Computed values

compound, symmetry, system, method, remark, result
ZB Zn0.67Mg0.33O containing aluminum dopants on 8.33% of cation sites and compensating cation vacancies at a site fraction of 4.17%, -, "fully relaxed, single Zn26Mg16Al4O48 SQS", r2SCAN+rVV10, the same calculation in HSE06 missed its lab check, calculated band gap (counting any defect levels) 1.8 eV
Ti(CH3)Cl3 on Al-terminated Al3Ti(110), -, -, RPBE//rev-vdW-DF2, the same calculation in rev-vdW-DF2 missed its lab check, "adsorption energy (negative if bound) -0.92 eV; formation energy (against Ti(s), CH4(g), HCl(g) and H2(g)) -3.74 eV"
H3PO4-induced gallium–oxygen bond cleavage in [Ga(OH)3–OSi(OH)3]⁻ (a molecular model of gallium silicate) in aqueous medium, -, "pathway with the entering group first bound to the metal, at 1 M etchant with 3 more explicit waters", r2SCAN-D4/SMD//B3LYP-D4, "this method missed its lab check; the change with temperature is unreliable; the metal has fewer neighbors than in many solids, so may react far more easily than its film; the metal may hold too few waters; ωB97M-V's barriers on metals are below measured ones; forms with a further bridge, which can be much lower, were left out", "log10 of the Eyring rate per bond in s⁻¹ (80 °C, 1 mol/L of etchant) 7.4; log10 of the Eyring rate per bond in s⁻¹ (160 °C, 1 mol/L of etchant) 8.3"
"hydroxylated monoclinic HfO2(-111), with 2.3 terminal OH and 2.3 bridging OH per nm²", -, "C atom (bonded to 3 H and N) of intact adsorbed MeNH2, coverage 0.76 per nm²", r2SCAN+rVV10, -, bond length C-H 1.09 Å; bond length C-N 1.47 Å; height above the adsorbate-free surface's top heavy atom 1.5 Å
"hydroxylated α-cristobalite SiO2(101) (single silanols, 4.9 OH/nm²)", -, "band of the Si-O stretch of O bonded to Hf and Si (mixed with the Hf-O stretch of O bonded to Hf and Si; one mode per cell) at the reacting site before the step O-HfCl3* + tBuOH → O-HfCl2(OtBu)* + HCl (earlier: HfCl4 binds at O-H and loses Cl as HCl), cell covering 1.6 square nanometres", PBEsol, "not checked against measurements; rough, from few k-points", "infrared intensity (per cell, summed over both in-plane directions) 210 km/mol"
a-In-Ga-O (cation ratio In:Ga = 1:2), -, "O atom (bonded to 1 In and 2 Ga; 3.72 Å from the defect) at interstitial H (charge -1; as a hydroxyl; nearest metals Ga at 2.5 Å, In at 2.7 Å, Ga at 2.8 Å, Ga at 3.0 Å and In at 3.1 Å)", LAK on r2SCAN geometries, "such values missed their lab check; a learned potential made the glass; metals trap two of the electrons, and in HSE06 such forms are almost never as stable as charge +1", quadrupole coupling C_Q of ¹⁷O 5.26 MHz
a-Ga-Zn-O (cation ratio Ga:Zn = 5:1), -, "Ga atom (bonded to 4 O; 3.01 Å from the defect) at interstitial H (charge -1; as H on metal; nearest metals Ga at 1.6 Å, Ga at 2.1 Å, Ga at 2.5 Å, Ga at 3.0 Å and Ga at 3.7 Å)", HSE06 on r2SCAN geometries, such values missed their lab check; a learned potential made the glass; usually not the lowest form at this charge; includes a lasting rearrangement of the glass, quadrupole coupling C_Q of ⁷¹Ga 9.7 MHz
a-Ga-Zn-O (cation ratio Ga:Zn = 1:5), -, "Zn atom (bonded to 4 O; 2.93 Å from the defect) at interstitial H (charge -1; as a hydroxyl; nearest metals Zn at 2.5 Å, Zn at 2.5 Å, Zn at 2.8 Å, Zn at 2.9 Å and Ga at 3.0 Å)", HSE06 on r2SCAN geometries, "such values missed their lab check; a learned potential made the glass; metals trap two of the electrons, and in HSE06 such forms are almost never as stable as charge +1; includes a lasting rearrangement of the glass", quadrupole coupling C_Q of ⁶⁷Zn 12.6 MHz
Al3Pd2, "P-3m1, No. 164", "D5₁₃, shear plane (11-20), shear direction [0001], other five stress components held at zero", r²SCAN, "the indices depend on the axes' setting, which may be turned 180° about c from the usual one", "lowest phonon frequency (over a small supercell's wavevectors without the translations, negative if imaginary, at 17.5% shear strain) 1.74 THz"
diamond cubic Si, -, "defect pair of a substitutional Au dopant and the vanadium interstitial, defect charge 0, total spin 1, approximate point group C3v", PBEsol on HSE06 geometries, -, net spin on all the Au atoms -0.04 electrons; net spin on all the Si atoms 0.70 electrons; net spin on all the V atoms 1.34 electrons
gaseous SeO2F, -, name: fluorodioxoselenium, G0W0@ωB97X-D3(BJ)//ωB97X-D3(BJ), not checked against measurements, "binding energy of occupied level 13 (counted from the highest, with levels of like energy grouped) 17.5 eV; binding energy of occupied level 14 (counted from the highest, with levels of like energy grouped) 17.8 eV; binding energy of occupied level 15 (counted from the highest, with levels of like energy grouped) 18.3 eV; binding energy of occupied level 16 (counted from the highest, with levels of like energy grouped) 21.9 eV; binding energy of occupied level 17 (counted from the highest, with levels of like energy grouped) 22.6 eV; binding energy of occupied level 18 (counted from the highest, with levels of like energy grouped) 30.7 eV"
anatase polymorph of TiO2 doped substitutionally with 1 La (for Ti) and interstitially with 1 Li per 16 formula units, -, "stress-free P1 structure, lowest-energy arrangement identified", r2SCAN+rVV10, not checked against measurements, mean bond length of La 2.338 Å; shortest bond of La 2.298 Å; effective coordination number of La 5.9; largest displacement of La from its ideal site 0.05 Å; mean bond length of Ti 1.938 Å; shortest bond of Ti 1.718 Å
"rearranged form of bare C54-TiSi2(001), after adsorbing 15.3 F per nm²", -, "reaction 1/2 F2(g) → F(surface), 1.57 nm² cell", RPBE//r2SCAN+rVV10, "not checked against measurements; a rebuilt layer, which a real surface needn't reach", mean reaction energy (from zero up to this coverage) -3.78 eV; mean reaction energy (from 11.5 per nm² up to this coverage) -3.62 eV
β-SiC, -, "point defect Zn(Si), 3C polytype, charge 0, spin 1, about C3v symmetry, nucleus: Si with 4 C at 1.84 to 1.90 Å, 3.74 Å from the atom with the most spin, mean of 3 alike", HSE06, the isotropic part lacks core polarization, isotropic ²⁹Si hyperfine coupling a -1.28 MHz; axial ²⁹Si hyperfine coupling b (A∥ = a + 2b) -0.65 MHz
gas-phase silylation Cu(acac)2 + SiH2Cl2 → Cu(SiHCl2)(acac) + Hacac, -, "Hacac: acetylacetone (enol), acac: acetylacetonate", ωB97X-D3(BJ), -, Cu-O distance (reacting bond in the first reactant) 1.92 Å; Cu-O Mayer bond order (reacting bond in the first reactant) 1.16; Hirshfeld charge on the Cu in the first reactant 0.65 e; H-Si distance (reacting bond in the second reactant) 1.47 Å; H-Si Mayer bond order (reacting bond in the second reactant) 0.94
reaction SiH3CH3* → CH3* + SiH3* on Ru/Si-terminated CsCl-type RuSi(110) precovered with 8.2 CH3 per nm², -, 0.97 nm² of surface per periodic cell, r2SCAN+rVV10//rev-vdW-DF2, "the same calculation in rev-vdW-DF2 missed its lab check on clean surfaces' barriers; the surface itself rearranges; the layer rearranges into a higher form than its reference, and a lower one may exist; the saddle has no imaginary mode on a rigid slab; the saddle is mainly another motion than the bond's breaking", activation barrier from the adsorbed reactant 2.22 eV; reverse activation barrier from the separately adsorbed products 1.10 eV
BAs, F-43m, "Cd on B's site at the B core of the 90° Shockley partial, Burgers vector 1/6⟨112⟩, line along ⟨110⟩, glide plane (111), core structure: glide set, with the double-period reconstruction, one defect per 13.5 Å of line", r²SCAN, this method missed its lab check in Si, "binding energy to the dislocation (positive if they attract, charge +1) 2.15 eV; binding energy to the dislocation (positive if they attract, charge 0) 1.78 eV"
amorphous In-Zn oxide (In:Zn = 5:1), -, "O atom (of a hydroxyl; neighbours In at 2.15 Å (which has 5 O), In at 2.23 Å (5 O), In at 2.44 Å (6 O); H at 0.983 Å; 0.98 Å from the defect) at interstitial H (charge +1; as a hydroxyl; nearest metals In at 2.6 Å, In at 2.8 Å, In at 2.9 Å, In at 2.9 Å and In at 3.1 Å)", r²SCAN, "not checked against measurements; a learned potential made the glass; without the cell's charged background, about 0.2 eV higher per unit of positive charge; with the core hole its sign may differ", initial-state O 1s binding-energy shift (relative to its element's mean in the defect-free film) 1.01 eV; initial-state O 1s binding-energy shift (relative to the same atom without the defect) 1.53 eV
encounter complex of MoI4 and (CH3)2NNH2 in the gas-phase protolysis yielding Mo(CH3N(CH3)NH)I3 and HI, -, triplet multiplicity, ωB97X-D3(BJ), -, Mo-I distance (bond that the reaction breaks) 2.69 Å; Mo-I Mayer bond order (bond that the reaction breaks) 0.97; H-N distance (bond that the reaction breaks) 1.02 Å; H-N Mayer bond order (bond that the reaction breaks) 0.91; Mo-N distance (bond that the reaction forms) 2.14 Å; Mo-N Mayer bond order (bond that the reaction forms) 0.89
added Ru atom in a-Ti37Al27C36, -, "relaxed from the largest voids, site-averaged", PBEsol on r2SCAN geometries, the same calculation in r2SCAN missed its lab check; a learned potential made the glass; the glass settled further at some sites; single hops understate the barrier to diffusion, solution energy at the easiest hop's saddle (against bulk Ru) 0.21 eV
single iron adatom on a bare InP(110) surface, -, -, rev-vdW-DF2, "the same calculation in r2SCAN+rVV10 missed its lab check on metal adatoms; the adatom is metastable, as it's lower once it enters or rearranges the surface; it lies within the top layers, so is no ordinary adatom; functionals disagree on its spin", adsorption energy from the free atom (negative if bound) -2.977 eV
nitrogen substituting for oxygen together with added hydrogen near the amorphous Al2O3/amorphous InGa3Zn2O8 interface, -, "in the amorphous InGa3Zn2O8, 6.3 Å away from interface 1", r²SCAN, one site in one model; a metastable level in HSE06; the glass itself may hold the carrier; includes a wider rearrangement of the stack; the same calculation in HSE06 missed its lab check, transition level above valence band of amorphous InGa3Zn2O8 (+2/+1) 0.99 eV
"aqueous cleavage of the Sn-O bond of Sn(OH)3-OGa(OH)2(H2O) (a cluster model of an oxide of In, Ga, Zn or Sn, such as IGZO or ITO) by acid hydrolysis with H3O⁺", -, "3 extra explicit H2O, [etchant] = 1 M, hydrolysis pathway", r2SCAN-D4/SMD//B3LYP-D4, "this method missed its lab check; the change with temperature is unreliable; the metal has fewer neighbors than in many solids, so may react far more easily than its film; the metal may hold too few waters; ωB97M-V's barriers on metals are below measured ones; forms with a further bridge, which can be much lower, were left out", "log10 of the Eyring rate per bond in s⁻¹ (80 °C, 1 mol/L of etchant) 5.6; log10 of the Eyring rate per bond in s⁻¹ (160 °C, 1 mol/L of etchant) 6.8"
RhSi, "Pnma, No. 62", "tin impurity atoms dissolved, Δμi ≤ 0 and vacancy E_f ≥ 0 as the only bounds on the rich limits, no limits from other compounds", optB86b-vdW on r2SCAN geometries, not checked against measurements, "equilibrium activation energy of diffusion as an interstitial, from its most stable site (Rh-rich) 5.86 eV; equilibrium activation energy of diffusion as an interstitial, from its most stable site (Si-rich) 4.29 eV"
NH2 adsorbed on Rh(100), -, -, rev-vdW-DF2, -, net Bader charge on the adsorbate -0.23 e; work function change on adsorption (one adsorbate per 1.16 nm²) -0.38 eV; highest harmonic wavenumber of the adsorbate 3437 cm-1
a-In-Ga-O (cation ratio In:Ga = 3:1), -, "In atom (bonded to 5 O; to 6 O without the defect; 2.88 Å from the defect) at interstitial H (charge -1; as H on metal; nearest metals In at 1.8 Å, In at 1.9 Å, In at 2.9 Å, In at 3.2 Å and In at 3.3 Å)", HSE06 on r2SCAN geometries, "such values missed their lab check, which had only other elements; a learned potential made the glass; usually not the lowest form at this charge", quadrupole coupling C_Q of ¹¹⁵In -210 MHz
a-InGaZnO4 cooled at a rate of 3 × 10¹² K/s, -, "Ga atom (bonded to 4 O; 3.36 Å from the defect) at an O vacancy holding one H (charge -1; as H on metal; the missing O was bonded to 1 In, 1 Ga and 1 Zn; nearest metals Zn at 1.7 Å, In at 2.0 Å, Ga at 2.6 Å, Ga at 3.4 Å and Ga at 3.6 Å)", r²SCAN, "not checked against measurements; a learned potential made the glass; metals trap two of the electrons, and in HSE06 such forms are almost never as stable as charge +1; without the cell's charged background, about 0.2 eV higher per unit of positive charge; with the core hole its sign may differ", initial-state Ga 1s binding-energy shift (relative to its element's mean in the defect-free film) 0.02 eV; initial-state Ga 1s binding-energy shift (relative to the same atom without the defect) 0.06 eV
SiH3SiH2–H bond-breaking step Si2H6* → SiH3SiH2* + H* on Si-terminated NiSi2(111) with 1.7 PF3 nm⁻² preadsorbed, -, 1.15 nm² of surface per periodic cell, RPBE//rev-vdW-DF2, an adsorbed state may be short-lived, reverse activation barrier from the separately adsorbed products 1.47 eV
a-In-Ga-O (cation ratio In:Ga = 1:5), -, "O atom (bonded to 3 Ga; 3.72 Å from the defect) at interstitial H (charge -1; as H on metal; nearest metals Ga at 1.6 Å, Ga at 1.7 Å, Ga at 2.7 Å, Ga at 3.1 Å and Ga at 3.1 Å)", LAK on r2SCAN geometries, such values missed their lab check; a learned potential made the glass; usually not the lowest form at this charge, quadrupole coupling C_Q of ¹⁷O 5.80 MHz
clean alpha-Al2O3 (0001), -, "ordered monolayer of the carboxylic acid C8H8O2 (R-COOH → RCOO* + H*, R = benzyl, H* on a surface anion), 3.41 molecules/nm², 2 per cell", r2SCAN+rVV10 on rev-vdW-DF2 geometries, this kind of calculation missed its lab check; such changes were mostly too negative, "change in work function on coating (the step in the vacuum level, with no band bending) -1.18 eV"
β-Si3N4(0001) with 6.0 NH2/nm² and 6.0 NH/nm², -, "band of the Hf-N stretch of NH2 bonded to Hf (one mode per cell) at the reacting site after the step N-Hf(NH2)(NMe2)2* + NH3 → N-Hf(NH2)2(NMe2)* + HNMe2 (earlier: Hf(NMe2)4 binds at N-H and loses NMe2 as HNMe2, then NH3 replaces the grafted group's NMe2 with NH2, releasing HNMe2), cell covering 1.5 square nanometres", r2SCAN+rVV10, "such values missed their lab check in r2SCAN+rVV10; the product may have lower forms; less sure, as it couples to atoms that were held", harmonic wavenumber 507 cm-1
Ar interface diffusion at the Ru(0001) ∥ TiN(111) CSL interface (Ti termination), -, "lattices matched 16:13 by surface cells, in-plane rotation 13.9°, TiN lattice strained to fit by 0.3% and 0.3%", PBEsol, the same calculation in r2SCAN missed its lab check; an idealized interface, migration barrier of the pair of substitutional Ar and a vacancy on Ru sites (along [2-1-10]) 3.38 eV; migration barrier of the pair of substitutional Ar and a vacancy on Ru sites (along [01-10]) 3.38 eV